Relaxed structures from a DFT study of I on Te's site next to a vacancy of Cd in CdTe (F-43m)

They can include metastable forms, forms that only their symmetry keeps from distorting, and reference structures, such as a clean host or a free molecule. Many lattices were held, and may come from another functional. Learned potentials proposed many of the starting structures, and made any amorphous part.

A supercell with the defect (107 Cd, 1 I and 107 Te atoms, charge -1), relaxed in r2SCAN:
215
Lattice="0 0 19.6721 0 19.6724 0 -19.6724 0 0" pbc="T T T"
Cd -0.006 6.571 0.005
Cd -6.545 13.11 0.005
Cd -13.136 19.652 0.001
Cd -16.492 16.297 0.087
Te -18.206 14.586 1.465
Te -18.032 1.63 1.632
Te -11.483 1.631 1.633
Te -4.911 1.635 1.64
Te -14.757 4.921 1.636
Te -8.201 4.913 1.64
Te -1.633 4.909 1.634
Te -18.008 8.226 1.594
Te -11.48 8.204 1.639
Te -14.783 11.483 1.632
Te -8.205 11.481 1.634
Te -11.484 14.755 1.632
Te -4.89 14.78 1.594
Te -14.778 18.009 1.622
Te -8.193 18.03 1.636
Te -1.633 18.006 1.633
Te -4.927 8.187 1.651
I -1.668 11.447 1.667
Cd -16.456 13.251 3.151
Cd -19.539 16.336 3.153
Cd -19.66 3.267 3.274
Cd -13.118 3.279 3.272
Cd -6.553 3.272 3.272
Cd -3.269 6.538 3.27
Cd -16.403 6.579 3.256
Cd -9.844 6.562 3.271
Cd -6.577 9.845 3.269
Cd -13.14 9.863 3.252
Cd -9.848 13.127 3.274
Cd -13.13 16.399 3.271
Cd -6.537 16.386 3.257
Cd -3.253 19.649 3.254
Cd -16.388 19.658 3.271
Cd -9.836 19.67 3.272
Cd -19.573 9.753 3.362
Cd -3.364 13.217 3.363
Te -14.754 1.639 4.914
Te -8.194 1.637 4.917
Te -1.638 1.635 4.912
Te -18.029 4.925 4.909
Te -11.477 4.92 4.916
Te -4.917 4.916 4.918
Te -14.758 8.205 4.91
Te -8.199 8.197 4.918
Te -1.65 8.187 4.928
Te -18.008 11.522 4.889
Te -11.48 11.476 4.911
Te -4.927 11.464 4.928
Te -14.765 14.749 4.901
Te -8.189 14.757 4.909
Te -1.594 14.78 4.89
Te -18.038 18.024 4.902
Te -11.475 18.032 4.914
Te -4.909 18.03 4.91
Cd -13.124 6.566 6.549
Cd -16.403 9.859 6.536
Cd -13.128 13.122 6.541
Cd -0.006 13.11 6.544
Cd -16.392 16.396 6.537
Cd -3.256 16.386 6.537
Cd -19.666 19.661 6.542
Cd -6.55 19.664 6.55
Cd -16.395 3.28 6.55
Cd -9.836 3.279 6.553
Cd -3.272 3.272 6.553
Cd -19.665 6.549 6.565
Cd -6.556 6.559 6.556
Cd -9.844 9.843 6.553
Cd -3.269 9.846 6.576
Cd -6.566 13.122 6.566
Cd -9.835 16.393 6.551
Cd -13.117 19.67 6.554
Te -18.033 1.637 8.191
Te -11.475 1.639 8.196
Te -4.915 1.637 8.195
Te -14.755 4.92 8.194
Te -8.195 4.919 8.196
Te -1.638 4.913 8.201
Te -18.029 8.206 8.189
Te -11.477 8.198 8.195
Te -4.917 8.197 8.199
Te -14.757 11.479 8.193
Te -8.201 11.475 8.201
Te -1.633 11.481 8.205
Te -18.033 14.754 8.187
Te -11.478 14.753 8.191
Te -4.908 14.757 8.189
Te -14.755 18.031 8.195
Te -8.194 18.031 8.195
Te -1.634 18.03 8.194
Cd -19.666 3.272 9.843
Cd -13.117 3.279 9.835
Cd -6.553 3.279 9.836
Cd -16.395 6.564 9.834
Cd -9.836 6.562 9.836
Cd -3.271 6.562 9.843
Cd -19.66 9.841 9.848
Cd -13.118 9.843 9.835
Cd -6.553 9.843 9.843
Cd -16.4 13.12 9.838
Cd -9.844 13.121 9.843
Cd -3.273 13.127 9.848
Cd -19.667 16.388 9.839
Cd -13.12 16.39 9.838
Cd -6.55 16.392 9.835
Cd -16.397 19.668 9.838
Cd -9.836 19.67 9.836
Cd -3.271 19.669 9.836
Te -14.754 1.639 11.475
Te -8.195 1.639 11.475
Te -1.632 1.631 11.483
Te -18.033 4.924 11.478
Te -11.474 4.919 11.475
Te -4.915 4.919 11.478
Te -14.754 8.201 11.476
Te -8.194 8.198 11.478
Te -1.638 8.203 11.479
Te -18.031 11.483 11.484
Te -11.483 11.482 11.483
Te -4.911 11.475 11.479
Te -14.759 14.758 11.48
Te -8.191 14.753 11.478
Te -1.631 14.755 11.485
Te -18.028 18.028 11.48
Te -11.475 18.032 11.476
Te -4.913 18.032 11.476
Cd -16.397 3.277 13.119
Cd -9.836 3.279 13.116
Cd -3.271 3.279 13.118
Cd -19.666 6.573 13.126
Cd -13.117 6.561 13.117
Cd -6.55 6.564 13.123
Cd -16.388 9.844 13.129
Cd -9.836 9.843 13.117
Cd -3.253 9.861 13.138
Cd -13.137 13.113 13.136
Cd -6.542 13.121 13.126
Cd -16.415 16.372 13.145
Cd -9.838 16.39 13.12
Cd -3.27 16.399 13.13
Cd -13.122 19.666 13.122
Cd -6.554 19.67 13.117
Cd -0.001 19.652 13.135
Cd -19.665 13.122 13.155
Te -18.029 1.635 14.759
Te -11.475 1.639 14.755
Te -4.913 1.639 14.755
Te -14.755 4.92 14.756
Te -8.194 4.92 14.756
Te -1.635 4.921 14.757
Te -18.038 8.213 14.763
Te -11.475 8.201 14.755
Te -4.909 8.204 14.757
Te -14.778 11.493 14.778
Te -8.193 11.479 14.757
Te -1.632 11.482 14.781
Te -4.901 14.748 14.764
Te -18.034 14.752 14.79
Te -11.48 14.757 14.759
Te -14.757 18.03 14.757
Te -8.194 18.031 14.756
Te -1.621 18.009 14.778
Cd -19.667 3.276 16.399
Cd -13.12 3.277 16.397
Cd -6.55 3.28 16.395
Cd -16.392 6.577 16.392
Cd -9.835 6.564 16.394
Cd -3.256 6.578 16.402
Cd -13.13 9.844 16.388
Cd -6.537 9.858 16.401
Cd -9.839 13.119 16.399
Cd -13.146 16.372 16.415
Cd -6.537 16.395 16.392
Cd -16.415 19.643 16.414
Cd -9.838 19.667 16.397
Cd -3.27 19.657 16.388
Cd -19.539 9.962 16.452
Cd -16.493 13.028 16.492
Cd -3.152 13.248 16.452
Cd -0.087 16.296 16.491
Te -14.759 1.635 18.029
Te -8.191 1.637 18.034
Te -1.632 1.63 18.032
Te -18.033 4.928 18.033
Te -11.478 4.924 18.034
Te -4.908 4.925 18.03
Te -14.764 8.213 18.038
Te -8.189 8.206 18.03
Te -1.594 8.225 18.007
Te -11.485 11.483 18.032
Te -4.89 11.521 18.007
Te -14.791 14.753 18.035
Te -8.187 14.754 18.033
Te -18.035 17.997 18.034
Te -11.48 18.028 18.029
Te -4.901 18.023 18.039
Te -18.206 11.648 18.203
Te -1.466 14.583 18.204
Cd -16.454 9.963 19.537
Cd -3.152 16.334 19.538
Cd -3.364 9.752 19.571
Cd -16.4 3.276 19.668
Cd -9.843 3.272 19.666
Cd -3.274 3.267 19.66
Cd -6.566 6.549 19.665
Cd -13.127 6.573 19.666
Cd -9.848 9.841 19.66
Cd -13.156 13.122 19.665
Cd -9.839 16.388 19.668
Cd -19.665 19.633 19.665
Cd -6.542 19.661 19.666
